Calculated properties

Task: estimate the r2SCAN+rVV10 result for zinc tin antimonide (F$\bar{4}$3m).
Answer: elastic shear modulus 23 GPa and Young's modulus E 59 GPa